- diamond-cubic Ge [Fd-3m], B on Ge's site next to S on Ge's site, at the measured lattice, charge +1, atom: Ge with 1 S at 2.43 Å and 3 Ge at 2.45 to 2.47 Å, 2.4 Å from the defect: r2SCAN QTAIM atomic charge of Ge in the ground state 0.25 e, Ge Bader charge variation ΔQ with respect to the perfect lattice 0.25 e
- B2Nb [P6/mmm, No. 191], Ge diffusing by the vacancy mechanism, on the Nb sublattice, in a pair with one Nb vacancy: r2SCAN Q_Bader(Ge), lowest-energy state 0.67 e, μ(Ge) in the lowest-energy state 0 Bohr magnetons, relaxation volume in the lowest-energy state -1.3 Å³, d_min(Ge-B) in the lowest-energy configuration 2.19 Å
- MoN [Pnma], Ge migration by the interstitial mechanism, axes b < c < a: r2SCAN Q_Bader(Ge), lowest-energy state -0.55 e, μ(Ge) in the lowest-energy state 0 Bohr magnetons, relaxation volume in the lowest-energy state 22.0 Å³, d_min(Ge-Mo) in the lowest-energy configuration 2.37 Å, d_min(Ge-N) in the lowest-energy configuration 2.68 Å